Crystal; Case; Method; Remark; Result
the gas-phase reaction MoOF4 + Si(OH)3(Si(OH)3) → MoO(Si(OH)3)F3 + SiF(OH)3; "second reactant: a molecular model of an oxygen vacancy, which is an Si-Si bond; surface modeled: silica"; PBE0-D3(BJ)//ωB97X-D3(BJ); not checked against measurements; ΔH of reaction at 298 K -78.8 kJ mol⁻¹
gas-phase reaction TaCl5 + SiH4 → TaHCl4 + SiH3Cl; -; ωB97M(2)//PBE0-D3(BJ); not checked against measurements; enthalpy change of the reaction at 298 K 37.1 kJ mol⁻¹
NbI4 + SiH3I abstraction channel of the gas-phase NbI5 + SiH3 reaction; -; PBE0-D3(BJ)//ωB97X-D3(BJ); the same calculation in ωB97M-V missed its lab check on transition metals' reaction enthalpies; ΔH of reaction at 298 K -175.9 kJ mol⁻¹
the gas-phase reaction BMe2(NHEt) → BHMe2 + HN=CHMe; -; r²SCAN-D4//PBE0-D3(BJ); not checked against measurements; enthalpy change of the reaction at 298 K 227.0 kJ mol⁻¹
the gas-phase ligand exchange Ni(CH2CHCH2)2 + SiH2Cl2 → Ni(CH2CHCH2)Cl + SiH2ClCH2CHCH2; -; r²SCAN-D4//ωB97X-D3(BJ); not checked against measurements; ΔH of reaction at 298 K 77.0 kJ mol⁻¹
gas-phase reaction Ti(CH3)Cl3 → Ti(CH3)Cl2 + Cl; -; PBE0-D3(BJ); not checked against measurements; "molar reaction enthalpy at 298 K 405.6 kJ mol⁻¹; entropy of reaction at 298 K and 1 bar 151 J/(mol K)"
gas-phase reaction HCl + SiH3OSiOSiH3 → SiHCl(OSiH3)2; "second reactant: a molecular model of a twofold Si, which is a silylene; surface modeled: silica"; ωB97M-V//ωB97X-D3(BJ); not checked against measurements; "ΔH of reaction at 298 K -239.3 kJ mol⁻¹; Gibbs free energy of reaction at 100 °C and 1 bar -185.7 kJ mol⁻¹; Gibbs free energy of reaction at 200 °C and 1 bar -170.4 kJ mol⁻¹; Gibbs free energy of reaction at 300 °C and 1 bar -155.0 kJ mol⁻¹; Gibbs free energy of reaction at 400 °C and 1 bar -139.5 kJ mol⁻¹"
the gas-phase reaction Al(CH3CH(CH2)CH3)2(Me-amd) → Al(CH3CH(CH2)CH3)(Me-amd) + CH3CH(CH2)CH3; Me-amd: N,N'-dimethylacetamidinate; r²SCAN-D4//PBE0-D3(BJ); not checked against measurements; molar reaction enthalpy at 298 K 309.3 kJ mol⁻¹
the gas-phase reaction WO2F2 → WO2F + F; -; CCSD(T)//PBE0-D3(BJ); -; molar reaction enthalpy at 298 K 578.6 kJ mol⁻¹
gas-phase reaction Se(OEt)2 + H2O → Se(OH)(OEt) + EtOH; -; ωB97M(2)//PBE0-D3(BJ); not checked against measurements; enthalpy change of the reaction at 298 K 17.8 kJ mol⁻¹
the gas-phase reaction Te(nPr)2 → TeH(nPr) + propene; -; ωB97M-V//PBE0-D3(BJ); not checked against measurements; "enthalpy change of the reaction at 298 K 86.3 kJ mol⁻¹; ΔG (298 K, 1 bar) 32 kJ mol⁻¹; ΔG (500 K, 1 bar) -6 kJ mol⁻¹; ΔG (700 K, 1 bar) -45 kJ mol⁻¹"
exchange reaction MoO2Br2(g) + AlH3(g) → MoH(O)2Br(g) + AlH2Br(g); -; ωB97M-V//ωB97X-D3(BJ); not checked against measurements; "ΔH of reaction at 298 K -35.9 kJ mol⁻¹; Gibbs free energy of reaction at 100 °C and 1 bar -45.2 kJ mol⁻¹; Gibbs free energy of reaction at 200 °C and 1 bar -47.9 kJ mol⁻¹; Gibbs free energy of reaction at 300 °C and 1 bar -50.6 kJ mol⁻¹; Gibbs free energy of reaction at 400 °C and 1 bar -53.4 kJ mol⁻¹"
gas-phase reaction Al(N(CH3)2)2(hfac) → Al(N(CH3)2)(hfac) + N(CH3)2; hfac: hexafluoroacetylacetonate; rev-vdW-DF2//PBE0-D3(BJ); not checked against measurements; molar reaction enthalpy at 298 K 286.0 kJ mol⁻¹
exchange reaction HfI4(g) + AlCl3(g) → HfClI3(g) + AlCl2I(g); -; PBE0-D3(BJ)//ωB97X-D3(BJ); not checked against measurements; ΔH of reaction at 298 K -4.3 kJ mol⁻¹
gas-phase reaction Al(CH3)BrCl → Al(CH3)Br + Cl; -; RPBE//PBE0-D3(BJ); not checked against measurements; molar reaction enthalpy at 298 K 452.4 kJ mol⁻¹
the gas-phase ligand exchange MoO2I2 + SiH3N(CH3)2 → MoO2(N(CH3)2)I + SiH3I; -; PBE0-D3(BJ)//ωB97X-D3(BJ); not checked against measurements; ΔH of reaction at 298 K -23.3 kJ mol⁻¹
gas-phase reaction TiEt4 → TiHEt3 + C2H4; -; PBE0-D3(BJ); not checked against measurements; "enthalpy change of the reaction at 298 K 147.3 kJ mol⁻¹; entropy of reaction at 298 K and 1 bar 147 J/(mol K)"
gas-phase conversion of TaBr5 to Ta(SiH3)Br4 via silylation by Si2H6 with release of SiH3Br; -; CCSD(T)//ωB97X-D3(BJ); not checked against measurements; ΔH of reaction at 298 K 27.5 kJ mol⁻¹
exchange reaction IrCl3(g) + Zn(C2H5)2(g) → Ir(C2H5)Cl2(g) + Zn(C2H5)Cl(g); -; ωB97M-V//ωB97X-D3(BJ); "not checked against measurements; a species has a lower, rearranged form; strong spin-orbit coupling is left out"; "ΔH of reaction at 298 K -179.3 kJ mol⁻¹; Gibbs free energy of reaction at 100 °C and 1 bar -179.0 kJ mol⁻¹; Gibbs free energy of reaction at 200 °C and 1 bar -179.1 kJ mol⁻¹; Gibbs free energy of reaction at 300 °C and 1 bar -179.2 kJ mol⁻¹; Gibbs free energy of reaction at 400 °C and 1 bar -179.3 kJ mol⁻¹"
gas-phase reaction C6H6 → cyclo[CCHCHCHCHCH] + H; -; CCSD(T)//PBE0-D3(BJ); -; molar reaction enthalpy at 298 K 470.5 kJ mol⁻¹
the gas-phase protolysis TaF5 + HCl → TaClF4 + HF; -; ωB97M-V//ωB97X-D3(BJ); this method missed its lab check on transition metals' reaction enthalpies; "ΔH of reaction at 298 K 33.7 kJ mol⁻¹; Gibbs free energy of reaction at 100 °C and 1 bar 31.6 kJ mol⁻¹; Gibbs free energy of reaction at 200 °C and 1 bar 31.1 kJ mol⁻¹; Gibbs free energy of reaction at 300 °C and 1 bar 30.6 kJ mol⁻¹; Gibbs free energy of reaction at 400 °C and 1 bar 30.0 kJ mol⁻¹"
gas-phase reaction Hf(CH3)2Cp2 → Hf(CH3)2Cp + Cp; -; optB88-vdW//PBE0-D3(BJ); not checked against measurements; molar reaction enthalpy at 298 K 415.4 kJ mol⁻¹
gas-phase reaction Hf(vinyl)(OMe)3 → HfH(OMe)3 + C2H2; -; ωB97M(2)//PBE0-D3(BJ); not checked against measurements; enthalpy change of the reaction at 298 K 173.7 kJ mol⁻¹
the gas-phase oxidative addition RhCl(CO)2 + CH3CH2I → Rh(C2H5)ClI(CO)2; -; CCSD(T)//ωB97X-D3(BJ); the same calculation in ωB97M-V missed its lab check on transition metals' reaction enthalpies; ΔH of reaction at 298 K -81.1 kJ mol⁻¹